## cubic elemental ruthenium in Fm-3m, pulled along [111] under a steady isostatic pressure of 8 GPa, otherwise free to deform, stress and strain zeroed after pressurization
DFT-r2SCAN results
remark: past the first instability in r2SCAN
minimum Ru–Ru distance at maximum stress among atoms that are neighbors in the unstrained crystal: 2.58 angstrom
longest Ru–Ru bond length at peak stress (bonds as defined in the unstrained crystal): 3.00 angstrom